DFT results

## MoRuNi2 [I4/mmm]
HISS results
volume: 12.1 Å³ per atom

## VW3 [Immm]
PBEsol results
bulk modulus: 293 GPa

## Mg6GeO8 [Fm-3m]
TASK results
hole mass (harmonic mean over directions): 1.377 m_e

## PtSSe [P3m1]
r2SCAN+D3(BJ) results
lowest optical phonon at the zone centre (negative if imaginary): 23.42 cm⁻¹

## Ge2SiC [Pmm2], biaxially strained by -1.5% in the (001) plane
optPBE-vdW results
remark: doubtful: the k-mesh, or the interpolation on it, may be too coarse
energy relative to the unstrained cell: 4.921 meV/atom
mean in-plane stress, positive in tension: -2.956 GPa

## Ba3BiO [Pm-3m]
r2SCAN results
energy of formation: -1.72 eV per atom

## CsTaOBr4 [C2]
PBEsol results
bulk modulus: 11 GPa

## HfTaTi2N4 [Pmm2]
PBEsol results
density of states within about 0.2 eV of the Fermi level: 0.414 states/eV per atom
shear modulus (Hill average): 161.0 GPa
Young's modulus (Hill average): 409.9 GPa
Poisson's ratio (Hill average): 0.273
longitudinal speed of sound in a polycrystal: 7.021 km/s
transverse speed of sound in a polycrystal: 3.922 km/s